Simulation summary

(101)-oriented tetragonal VMo4GeSi2 surface in I4/mcm, slab thickness = 10.8 Å by r2SCAN → mean distance to the nearest neighbour 2.526 Å, distance between the film's outermost nuclei 9.524 Å, shortest distance between two atoms 2.391 Å
TaNiSi in Pnma by PBEsol → energy of formation -0.75 eV/atom